Calculated properties

Sn3Si5Ge8 [I-4], Sb-for-Si substitution (site 3 of 3), on 1 of 10 sublattice sites by PBEsol (remark: doubtful: it relaxed to a cell whose proportions differ from the given one's by over 8%) => calculated HOMO-LUMO gap 0.000 eV